Compound, Space group, System, Theory, Remark, Energy of substitution [eV]
tetragonal PbTiO3, -, "substitutional lutetium on the titanium site, 1 in 8", PET-OMat-S (machine-learned potential), -, 0.11
WPt, "Amm2, No. 38", "substitutional iridium on the platinum site (next to 4 Pt and 8 W), 1 in 18", r2SCAN, -, 0.05
TiMo2Si2C5, "R3m, No. 160", "substitutional tungsten on the titanium site, 1 in 4", SevenNet-l3i5 (machine-learned potential), -, 1.08
A15 Nb3In, -, "substitutional tungsten on the niobium site, 1 in 24", PET-OMat-S (machine-learned potential), -, 0.50
Cu2Sb-type MnAlGe, -, "substitutional gallium on the aluminum site, 1 in 8", PET-OMat-S (machine-learned potential), -, 0.28
CaAl2Se4, Cccm, "In substituting for Al, 1 in 12", r²SCAN+D4, -, 1.10
HfGe2Si3N8, "C2/m, No. 12", "substitutional gallium on the silicon site (6-fold site), 1 in 6", r2SCAN, -, 2.64
Ba2MgAu3Zn4, "P-4m2, No. 115", "substitutional manganese on the magnesium site, 1 in 4", SevenNet-0 (machine-learned potential), -, 1.18
Ca3TeO6, P21/c, "H substituting for O (site 2 of 3), 1 in 24", r2SCAN, -, 4.85
YCoGa5, "P4/mmm, No. 123", "substitutional iron on the cobalt site, 1 in 4", r2SCAN, -, 0.69
Cd2Hg5Te7, "I-4m2, No. 119", "substitutional indium on the mercury site (site 1 of 3), 1 in 10", HSE06, doubtful, 0.28
ScAg5, "P4/mmm, No. 123", "substitutional gold on the silver site (next to 10 Ag), 1 in 20", r²SCAN-L, doubtful: it includes the strain energy of another functional's geometry, -0.21
La4RuZn2, C2/m, "Co substituting for Ru, 1 in 4", PET-OMat-S (machine-learned potential), -, 0.65
Sr2Pd4PSb3, "P-4m2, No. 115", "substitutional arsenic on the phosphorus site, 1 in 4", HSE06, -, -0.42
SrCuGe, "P4/nmm, No. 129", "substitutional lithium on the copper site, 1 in 8", LDA, doubtful: it includes the strain energy of another functional's geometry, -0.29
Ca3PtNi8, "R-3m, No. 166", "substitutional strontium on the calcium site (20-fold site), 1 in 9", SOGGA, doubtful: it includes the strain energy of another functional's geometry, 0.53
stannite Cu2ZnGeSe4, I-42m, "Al substituting for Ge, 1 in 4", MACE-MPA-0 (machine-learned potential), -, -1.51
trigonal GeSb4Te7, -, "substitutional platinum on the antimony site (site 1 of 2), 1 in 16", HSE06, doubtful: it includes the strain energy of another functional's geometry, 0.26
Pd25Ge9, "P-3, No. 147", "substitutional gold on the palladium site (next to 3 Ge and 9 Pd), 1 in 25", vdW-DF-cx, doubtful: it includes the strain energy of another functional's geometry, 0.55
SrCaHgP2, Cmc21, "Ba substituting for Sr, 1 in 6", r2SCAN, -, -0.01
Nb2V3Fe, "R-3m, No. 166", "substitutional osmium on the iron site, 1 in 4", MACE-MPA-0 (machine-learned potential), -, -0.63
In6P5As, "P-4m2, No. 115", "substitutional carbon on the phosphorus site (site 2 of 3), 1 in 10", MACE-MPA-0 (machine-learned potential), -, 2.86
Mg2Ga, "P31c, No. 159", "substitutional indium on the gallium site (site 1 of 2), 1 in 18", AM05, doubtful: it includes the strain energy of another functional's geometry, 0.33
CaY2ZrAs4, "P2/m, No. 10", "substitutional barium on the calcium site, 1 in 4", PBEsol, -, 1.27